Simulation summary

With r2SCAN on HSE06 geometries, we obtain for the N–Ga complex (N(O)–Ga(Zr)) in m-zirconium(IV) oxide (charge -1, spin 1/2, on the O site with 3 Zr at a mean 2.09 Å, about C1 symmetry, nucleus: Zr with 6 O at 2.05 to 2.30 Å and 1 N at 2.21 Å, 2.21 Å from the atom with the most spin) (remark: this charge is never the stable one; the isotropic part is numerically unsure by about 3 MHz; the isotropic part lacks core polarization; in a test radical the isotropic part was over 25% off the all-electron value) an a_iso(⁹¹Zr) of 14.9 MHz.